{"compound": "cubic ordered Sn0.125Si0.375Ge0.5", "space_group": "P-43m, cubic", "system": "-1% biaxial strain in the (001) plane", "method": "GFN1-xTB (tight binding)", "remark": "without LO-TO splitting", "top zone-centre optical mode [1/cm]": 342}
{"compound": "trigonal MgZn2O3", "space_group": "P3m1, trigonal", "method": "rigid-ion Morse (force field)", "remark": "without LO-TO splitting", "top zone-centre optical mode [1/cm]": 684}
{"compound": "hexagonal ordered Si0.25Ge0.75", "space_group": "P-6m2, hexagonal", "system": "+1% uniaxial strain along [1-100]", "method": "Tersoff (force field)", "remark": "without LO-TO splitting", "top zone-centre optical mode [1/cm]": 497}
{"compound": "rhombohedral NbMoN2", "space_group": "R-3m, rhombohedral", "method": "PBE", "remark": "without LO-TO splitting", "top zone-centre optical mode [1/cm]": 523}
{"compound": "monoclinic ordered W0.5Mo0.5Se1.75Te0.25", "space_group": "Pm, monoclinic", "method": "PET-OMAD-S+D3(BJ) (machine-learned potential)", "remark": "without LO-TO splitting", "top zone-centre optical mode [1/cm]": 354}
{"compound": "MgZnSe2", "space_group": "R-3m", "system": "+2% uniaxial strain along [0001], other dimensions held", "method": "PBE", "remark": "without LO-TO splitting", "top zone-centre optical mode [1/cm]": 252}
{"compound": "PbSe", "system": "isolated sheet", "method": "optB88-vdW", "remark": "without LO-TO splitting", "top zone-centre optical mode [1/cm]": 163}
{"compound": "Mo3Co3Ge2Si", "space_group": "P-6", "method": "MACE-MPA-0 (machine-learned potential)", "remark": "without LO-TO splitting", "top zone-centre optical mode [1/cm]": 369}
{"compound": "Nb2AlC MAX phase", "method": "LDA", "remark": "without LO-TO splitting", "top zone-centre optical mode [1/cm]": 673}
{"compound": "CsCl-type TiRu", "method": "SevenNet-0 (machine-learned potential)", "remark": "without LO-TO splitting", "top zone-centre optical mode [1/cm]": 148}
{"compound": "hcp Fe", "space_group": "P63/mmc", "system": "-3% uniaxial strain along [11-20]", "method": "PBE", "remark": "doubtful; without LO-TO splitting", "top zone-centre optical mode [1/cm]": 321}
{"compound": "monoclinic Zn2ScAl3O8", "space_group": "Cm, monoclinic", "method": "MACE-MPA-0+D3(BJ) (machine-learned potential)", "remark": "without LO-TO splitting", "top zone-centre optical mode [1/cm]": 717}
{"compound": "orthorhombic ordered HfSn0.5Ge0.5O4", "space_group": "Cmmm, orthorhombic", "system": "+0.5% biaxial strain in the (001) plane", "method": "PBEsol", "remark": "without LO-TO splitting", "top zone-centre optical mode [1/cm]": 772}
{"compound": "hexagonal Pt2Cu3Al3", "space_group": "P-6m2, hexagonal", "method": "SevenNet-l3i5 (machine-learned potential)", "remark": "without LO-TO splitting", "top zone-centre optical mode [1/cm]": 364}
{"compound": "trigonal MgIn2HfO6", "space_group": "P-3m1, trigonal", "system": "+2.25% uniaxial strain along [11-20], other dimensions held", "method": "r2SCAN", "remark": "without LO-TO splitting", "top zone-centre optical mode [1/cm]": 672}
{"compound": "trigonal Be3CS", "space_group": "P3m1, trigonal", "system": "-3.6% biaxial strain in the (0001) plane", "method": "PBE+D3(BJ)", "remark": "without LO-TO splitting", "top zone-centre optical mode [1/cm]": 780}